Calculations on an O atom (bonded to 1 In, 1 Ga and 1 Zn; 3.53 Å from the defect) at an O vacancy (charge 0; the missing O was bonded to 1 In and 2 Zn; nearest metals In at 1.7 Å, Zn at 1.7 Å, Zn at 2.9 Å, Ga at 3.1 Å and Ga at 3.3 Å) in amorphous InGaZnO4 of low density (5.24 g/cm³) with DFT-r2SCAN (remark: such values missed their lab check; a learned potential made the glass) yield a ¹⁷O NMR quadrupolar coupling parameter C_Q of 5.45 MHz and a quadrupolar asymmetry of 0.56.